Calculated properties

Task: estimate the DFT (r2SCAN) result for NaLi$_5$Br$_6$ in C2/m.
Answer: formation energy -1.74 eV/atom

Task: estimate the DFT (r2SCAN) result for BaLaPd$_4$In$_2$ in P$\bar{6}$m2.
Answer: formation energy -0.76 eV/atom

Task: estimate the r2SCAN+rVV10 result for Cs$_3$HBr$_2$ in P$\bar{3}$m1.
Answer: formation energy -1.43 eV/atom

Task: estimate the DFT (r2SCAN) result for BaPd$_2$Si in Cmcm.
Answer: formation energy -0.73 eV/atom

Q: What does DFT (r2SCAN) give for YMn2B2 in I4/mmm?
A: The formation energy is -0.38 eV/atom.

Task: estimate the DFT (r2SCAN) result for La8CoSn2 in C2/m.
Answer: formation energy -0.39 eV/atom

Q: What does DFT (r2SCAN) give for SrHf$_2$S$_4$ in Cmcm?
A: The formation energy is -1.90 eV/atom.

Q: What does r2SCAN+U give for CoCm2(SO4)2(TeO3)2 in P-1?
A: The formation energy is -2.07 eV/atom.

Task: estimate the r2SCAN+rVV10 result for SrLa$_4$Y$_3$Se$_8$ in R$\bar{3}$m.
Answer: formation energy -2.18 eV/atom

Q: What does r2SCAN+rVV10 give for C$_{20}$H$_{11}$F$_2$NO$_2$ in P$\bar{1}$?
A: The formation energy is -0.17 eV/atom.

Q: What does DFT (r2SCAN) give for La2NiSi3 in Fmmm?
A: The formation energy is -0.87 eV/atom.

Task: estimate the DFT (r2SCAN) result for Y2CuAu3Ga4 in P-4m2.
Answer: formation energy -0.63 eV/atom